Mo2S2SeTe (space group P3m1, No. 156), -1.2% biaxial strain parallel to (0001)
functional: PET-OMat-S+D3(BJ) (machine-learned potential)
strain energy: 4.175 meV/atom
mean in-plane stress (negative in compression): -2.830 GPa

Ga3AsSb2 (space group Imm2, No. 44), +1.6% biaxial strain parallel to (001)
functional: MACE-MPA-0 (machine-learned potential)
strain energy: 2.885 meV/atom
mean in-plane stress (negative in compression): 1.032 GPa

Sc3Ga2AlN6 (space group P3m1), -1.5% biaxial strain in the (0001) plane
functional: MACE-MPA-0 (machine-learned potential)
strain energy: 4.120 meV/atom
mean in-plane stress (negative in compression): -3.517 GPa

BaMg14Ga (space group Amm2, No. 38), -0.5% biaxial strain parallel to (010)
functional: PET-OMat-S (machine-learned potential)
strain energy: 0.225 meV/atom
mean in-plane stress (negative in compression): -0.289 GPa

Ta5WN3 (space group Cm, No. 8), -1% biaxial strain parallel to (100)
functional: PET-OMAD-S (machine-learned potential)
strain energy: 3.561 meV/atom
mean in-plane stress (negative in compression): -4.417 GPa

MgZn3O4 (space group R3m), -1% uniaxial strain along [1-100]
functional: PBEsol
strain energy: 0.454 meV/atom
axial stress under uniaxial loading (tensile positive): -1.129 GPa

Cd2Al3GaS8 (space group C2, No. 5), +4.5% biaxial strain parallel to (010)
functional: r²SCAN
strain energy: 12.01 meV/atom
mean in-plane stress (negative in compression): 1.873 GPa

ZrTi7N8 (space group C2/m), -1% biaxial strain in the (001) plane
functional: GFN1-xTB (tight binding)
strain energy: 1.909 meV/atom
mean in-plane stress (negative in compression): -4.190 GPa

titanium(IV) oxide (anatase), (001)-plane biaxial strain: +2.4%, cell clamped out of plane
functional: PET-OMAD-S (machine-learned potential)
strain energy: 18.62 meV/atom
mean in-plane stress (negative in compression): 10.23 GPa

NiFe (space group P-6m2, No. 187), -1.6% strain applied along the [1-100] axis
functional: EAM (force field)
strain energy: 0.867 meV/atom
axial stress under uniaxial loading (tensile positive): -1.517 GPa

Na2MgSe2 (space group Ibam, No. 72), -1.2% strain applied along the [001] axis
functional: PET-OMat-S (machine-learned potential)
strain energy: 0.334 meV/atom
axial stress under uniaxial loading (tensile positive): -0.338 GPa

CdZnSeTe (space group P3m1, No. 156), +1.5% biaxial strain parallel to (11-20)
functional: PET-OMAD-S (machine-learned potential)
strain energy: 3.301 meV/atom
mean in-plane stress (negative in compression): 1.252 GPa

chalcopyrite CGSe (space group I-42d, No. 122), +2.4% biaxial strain parallel to (001)
functional: MACE-MPA-0 (machine-learned potential)
strain energy: 5.318 meV/atom
mean in-plane stress (negative in compression): 1.524 GPa

8H-zinc monosulfide, +0.75% strain applied along the [0001] axis
functional: PBE
strain energy: 0.325 meV/atom
axial stress under uniaxial loading (tensile positive): 0.860 GPa

ScZnAlO4 (space group R3m, No. 160), +1% biaxial strain parallel to (0001)
functional: PBE
strain energy: 1.945 meV/atom
mean in-plane stress (negative in compression): 2.739 GPa

SnSiO4 (space group Cc), -0.5% uniaxial strain along [100]
functional: PBE
strain energy: 0.056 meV/atom
axial stress under uniaxial loading (tensile positive): -0.143 GPa

CuAlTe2 (space group P3m1), +1% biaxial strain in the (0001) plane
functional: PBEsol
strain energy: 1.720 meV/atom
mean in-plane stress (negative in compression): 1.051 GPa

anti-K2NiF4-type Ca4Bi2O, +3% strain applied along the [001] axis
functional: LAK
strain energy: 5.282 meV/atom
axial stress under uniaxial loading (tensile positive): 1.832 GPa

La4AgAuCu2Se8 (space group P2, No. 3), +3% [010] uniaxial strain, lateral dimensions fixed
functional: PET-OMat-S (machine-learned potential)
strain energy: 3.618 meV/atom
axial stress under uniaxial loading (tensile positive): 1.497 GPa

Cd2MgSe3 (space group P3m1, No. 156), +3% strain applied along the [1-100] axis
functional: PBE
remark: doubtful: it includes the strain energy of another functional's geometry
strain energy: -0.520 meV/atom

PdNi3 (space group P4/mmm), -2.4% uniaxial strain along [110]
functional: MEAM (force field)
strain energy: 2.928 meV/atom
axial stress under uniaxial loading (tensile positive): -3.165 GPa

24R-carborundum (space group R3m, No. 160), +2.4% strain applied along the [1-100] axis
functional: Tersoff (force field)
strain energy: 8.207 meV/atom
axial stress under uniaxial loading (tensile positive): 10.54 GPa

PbZn3Se2Te2 (space group Cm), +1.2% biaxial strain in the (010) plane
functional: PBEsol
strain energy: 1.557 meV/atom
mean in-plane stress (negative in compression): 0.822 GPa

Ge3Sn (space group P-4m2), -1.2% uniaxial strain along [110]
functional: PET-OMAD-S (machine-learned potential)
strain energy: 0.623 meV/atom
axial stress under uniaxial loading (tensile positive): -0.637 GPa

In3GaSb4 (space group P3m1, No. 156), (0001)-plane biaxial strain: +4.5%, cell clamped out of plane
functional: PET-MAD-S 1.6 (machine-learned potential)
strain energy: 41.15 meV/atom
mean in-plane stress (negative in compression): 3.985 GPa

cubic CsCdCl3 (space group Pm-3m), +3% biaxial strain in the (001) plane
functional: SevenNet-l3i5+D3(BJ) (machine-learned potential)
strain energy: 9.104 meV/atom
mean in-plane stress (negative in compression): 1.568 GPa

In2GeHfO7 (space group Cm, No. 8), +3% biaxial strain parallel to (001)
functional: MACE-MPA-0 (machine-learned potential)
strain energy: 15.61 meV/atom
mean in-plane stress (negative in compression): 5.561 GPa

FePt2Cu (space group Pmmm), +2% uniaxial strain along [010], other dimensions held
functional: PBEsol
remark: doubtful
strain energy: 4.858 meV/atom

Ge2ZrTiO6 (space group R3m, No. 160), +2.4% strain applied along the [0001] axis
functional: PBEsol
strain energy: 2.144 meV/atom
axial stress under uniaxial loading (tensile positive): 2.446 GPa

RuAl2 (space group I4/mmm, No. 139), -0.5% strain applied along the [100] axis
functional: PBEsol
strain energy: 0.277 meV/atom
axial stress under uniaxial loading (tensile positive): -1.267 GPa

PtNiGeSi (space group Pmn21), +1.5% uniaxial strain along [010]
functional: PET-OMat-S (machine-learned potential)
strain energy: 0.745 meV/atom
axial stress under uniaxial loading (tensile positive): 1.116 GPa

WMo2Pt6 (space group C2/m, No. 12), -1.6% strain applied along the [001] axis
functional: EAM (force field)
strain energy: 1.789 meV/atom
axial stress under uniaxial loading (tensile positive): -2.444 GPa